r2SCAN predicts that CaZnIn₄ (No. 63) has a V_zz(Ca) of 0.42 ×10²¹ V/m², an EFG asymmetry parameter η at the Ca site of 0.87, an absolute value of the nuclear quadrupole coupling constant of calcium of 0.414 MHz and a highest NQR transition frequency for Ca of 0.081 MHz.
r2SCAN gives Y₂Rh₃Au (No. 166) a V_zz(Y) of -0.69 ×10²¹ V/m², an EFG asymmetry parameter η at the Y site of 0.00, a V_zz(Rh) of -6.74 ×10²¹ V/m² and an EFG asymmetry parameter η at the Rh site of 0.03.